DFT results

tetragonal chalcocite (Cu₂S), electron carriers by HSE06+SOC => maximum PF/τ at 300 K with a Seebeck coefficient of at least 100 μV/K in magnitude 2.5 ×10¹⁰ W/(m K² s), maximum PF/τ at 600 K with a Seebeck coefficient of at least 100 μV/K in magnitude 13 ×10¹⁰ W/(m K² s)